r2SCAN+U gives Li2CrV3O8 (space group No. 15) a closest V–O contact distance of 1.88 Å, a closest Li–O contact distance of 1.93 Å and a closest Cr–O contact distance of 1.98 Å.
r2SCAN+rVV10 predicts that K2AgYbCl6 (space group No. 166) has a closest Yb–Cl contact distance of 2.58 Å, a closest Ag–Cl contact distance of 2.64 Å and a closest K–Cl contact distance of 3.50 Å.
r2SCAN predicts that Pd12PtCu3 (space group No. 123) has a closest Pd–Cu contact distance of 2.71 Å, a smallest palladium–palladium separation d_min of 2.71 Å and a closest Pd–Pt contact distance of 2.73 Å.
r2SCAN predicts that RuRh6Pt5 (space group No. 71) has a closest Rh–Pt contact distance of 2.67 Å, a closest Ru–Rh contact distance of 2.69 Å and a smallest platinum–platinum separation d_min of 2.71 Å.
r2SCAN+rVV10 gives La4RhTe2Se (space group No. 10) a closest La–Rh contact distance of 2.87 Å, a closest La–Se contact distance of 3.03 Å and a closest La–Te contact distance of 3.19 Å.
r2SCAN gives PdGa6Al (space group No. 12) a smallest gallium–gallium separation d_min of 2.57 Å, a closest Ga–Al contact distance of 2.60 Å and a closest Pd–Ga contact distance of 2.61 Å.
r2SCAN predicts that CoMnS3 (space group No. 2) has a closest Co–S contact distance of 2.23 Å and a closest Mn–S contact distance of 2.26 Å.
r2SCAN predicts that Ba6Au3O (space group No. 36) has a closest Ba–O contact distance of 2.50 Å and a closest Ba–Au contact distance of 3.26 Å.